First-principles data

| compound | space group | method | remark | result | experimental value |
|---|---|---|---|---|---|
| LiCuGa₂Se₄ | No. 121 | PET-MAD-S 1.6 (machine-learned potential) | - | isotropic shear modulus μ (Hill approximation) 24.40 GPa; Young's modulus (Voigt–Reuss–Hill average) 63.27 GPa; elastic stiffness constant C11 71.81 GPa; elastic stiffness constant C12 44.17 GPa; elastic stiffness constant C13 40.10 GPa; elastic stiffness constant C33 73.93 GPa | - |
| Cr2Pd5Pt | I4/mmm | MACE-MPA-0 (machine-learned potential) | not the ground state | isotropic shear modulus μ (Hill approximation) 79.43 GPa; Young's modulus (Voigt–Reuss–Hill average) 206.4 GPa; maximum zone-centre vibrational frequency of the computational cell 233.0 cm^-1; energy relative to the composition-weighted average of CrPt₃ and CrPd₃ in their Pm3̄m forms -11.05 meV atom⁻¹; isotropic Poisson ratio (VRH) 0.299; polycrystalline longitudinal elastic wave velocity vl 4.923 km s⁻¹ | - |
| NbCrMo₄ | No. 10 | PET-OMat-S (machine-learned potential) | - | isotropic shear modulus μ (Hill approximation) 94.32 GPa; Young's modulus (Voigt–Reuss–Hill average) 248.9 GPa; isotropic Poisson ratio (VRH) 0.319; polycrystalline longitudinal elastic wave velocity vl 6.138 km s⁻¹; aggregate shear-wave velocity VS 3.162 km s⁻¹; Debye temperature from elastic constants 422.7 K | - |
| NiPd₂Cd₄ | No. 139 | PET-OMat-S (machine-learned potential) | - | isotropic shear modulus μ (Hill approximation) 23.81 GPa; Young's modulus (Voigt–Reuss–Hill average) 65.40 GPa; maximum zone-centre vibrational frequency of the computational cell 181.2 cm^-1; isotropic Poisson ratio (VRH) 0.373; polycrystalline longitudinal elastic wave velocity vl 3.485 km s⁻¹; aggregate shear-wave velocity VS 1.566 km s⁻¹ | - |
| V3W2Mo3 | Immm | PET-OMAD-S (machine-learned potential) | - | isotropic shear modulus μ (Hill approximation) 77.14 GPa; Young's modulus (Voigt–Reuss–Hill average) 208.7 GPa; isotropic Poisson ratio (VRH) 0.352; polycrystalline longitudinal elastic wave velocity vl 5.410 km s⁻¹; aggregate shear-wave velocity VS 2.583 km s⁻¹; Debye temperature from elastic constants 354.6 K | - |
| ZrNbMn₂ | No. 225 | SevenNet-l3i5 (machine-learned potential) | - | isotropic shear modulus μ (Hill approximation) 25.00 GPa; Young's modulus (Voigt–Reuss–Hill average) 70.93 GPa; elastic stiffness constant C11 190.9 GPa; elastic stiffness constant C12 122.4 GPa; elastic stiffness constant C44 20.21 GPa; isotropic Poisson ratio (VRH) 0.419 | - |
| spinel Sn3N4 | Fd-3m | PET-MAD-S 1.6 (machine-learned potential) | - | isotropic shear modulus μ (Hill approximation) 102.7 GPa; Young's modulus (Voigt–Reuss–Hill average) 260.4 GPa; elastic stiffness constant C11 276.1 GPa; elastic stiffness constant C12 141.9 GPa; elastic stiffness constant C44 136.6 GPa; isotropic Poisson ratio (VRH) 0.268 | shear modulus 64 GPa (γ, spinel, nanoindentation) |
| MgBeSi₂As₄ | No. 82 | PET-OMAD-S (machine-learned potential) | - | isotropic shear modulus μ (Hill approximation) 36.65 GPa; Young's modulus (Voigt–Reuss–Hill average) 93.32 GPa; elastic stiffness constant C11 102.2 GPa; elastic stiffness constant C12 50.99 GPa; elastic stiffness constant C13 52.41 GPa; elastic stiffness constant C33 101.2 GPa | - |
| BaSiO3 | R-3m | rigid-ion Morse (force field) | - | isotropic shear modulus μ (Hill approximation) 64.66 GPa; Young's modulus (Voigt–Reuss–Hill average) 168.2 GPa; elastic stiffness constant C11 227.8 GPa; elastic stiffness constant C12 107.7 GPa; elastic stiffness constant C13 52.66 GPa; elastic stiffness constant C33 397.0 GPa | - |
| Co₅Pd₄Ni | No. 156 | PET-OMat-S (machine-learned potential) | - | isotropic shear modulus μ (Hill approximation) 71.23 GPa; Young's modulus (Voigt–Reuss–Hill average) 188.4 GPa; elastic stiffness constant C11 285.7 GPa; elastic stiffness constant C12 138.6 GPa; elastic stiffness constant C13 110.3 GPa; elastic stiffness constant C33 302.3 GPa | - |
| Mg₃HgSSe₃ | No. 6 | MACE-MPA-0 (machine-learned potential) | - | isotropic shear modulus μ (Hill approximation) 16.23 GPa; Young's modulus (Voigt–Reuss–Hill average) 43.55 GPa; isotropic Poisson ratio (VRH) 0.341; polycrystalline longitudinal elastic wave velocity vl 4.030 km s⁻¹; aggregate shear-wave velocity VS 1.978 km s⁻¹; Debye temperature from elastic constants 220.1 K | - |
| BaMg₂P₂O₈ | No. 147 | SevenNet-0 (machine-learned potential) | - | isotropic shear modulus μ (Hill approximation) 24.14 GPa; Young's modulus (Voigt–Reuss–Hill average) 64.45 GPa; elastic stiffness constant C11 104.0 GPa; elastic stiffness constant C12 50.34 GPa; elastic stiffness constant C13 45.96 GPa; elastic stiffness constant C33 94.31 GPa | - |